Calculated properties

| Crystal | Symmetry | System | Functional | Remark | Result | lab value |
|---|---|---|---|---|---|---|
| ThAl3 | P63/mmc | - | DFT (r2SCAN) | - | energy of formation -0.43 eV per atom | formation enthalpy -26.7 kcal/mol (298 K) |
| BaInGaO4 | Pnma | - | hybrid DFT (HSE06) | - | calculated least direct gap 3.72 eV | - |
| CrSBr | Pmmn | - | r2SCAN+rVV10 | - | density 4.09 g/cm³; energy above competing phases -3 meV/atom; cohesive energy 3.84 eV/atom | density 4.099 g/cm³ (single crystal, 294 K, X-ray density, single-crystal X-ray diffraction) |
| BaRu2P2 | I4/mmm | - | DFT (PBE) | - | volume 20.1 Å³ per atom | - |
| SrPd5(11-21) | P6/mmm | - | DFT (r2SCAN) | - | work function 4.21 eV | - |
| SnS doped to 10^19.7 cm⁻³ with silver, grown at 500 °C in 10^−4 bar of hydrogen with the anion chemical potential a fraction 1 of the way from the anion-poor to the anion-rich limit, and subsequently annealed at 350 °C | - | - | VASP (PBEsol) | hydrogen from H2 or its compound with the anion, whichever gives it the lower chemical potential | log10 of the holes per cm³ 19.86; log10 of the compensating charge per cm³ 15.28; log10 of the solubility per cm³ 19.51; supersaturation 0.0403 eV | - |
| Cs2BiF5 | P-1 | - | hybrid DFT (HSE06) | - | calculated least direct gap 6.56 eV | - |
| CaBeO2 | P3121 | compare: mixture | RPBE | - | volume in RPBE 11.07 Å³ per atom; formation energy in RPBE -2.637 eV per atom | - |